DFT results

With PBEsol on HSE06 geometries, we obtain for Rh replacing Mg (Rh_Mg) in B1 MgO (charge 0, spin 1/2, about D4h symmetry, nucleus: Mg with 6 O at 2.09 to 2.13 Å, 2.98 Å from the atom with the most spin, mean of 8 alike) a ²⁵Mg quadrupolar coupling constant CQ of 1.67 MHz and a N↑ − N↓ in the atom's Voronoi cell of -0.001 electrons.